crystal; case; method; remark; excess energy over the monoclinic thin film [meV per formula unit]
Si-doped t-Hf0.5Zr0.5O2 (P42/nmc, 6.25% Si on cation sites); polar-phase (001) in-plane lattice, ε∥ = +1%, this phase in its lowest-energy epitaxial orientation, single quasirandom Hf15Zr15Si2O64 supercell; DFT (r2SCAN); "the same calculation in r2SCAN+rVV10 missed its lab check; the tetragonal cell is distorted, and is tetragonal only on average"; 29.5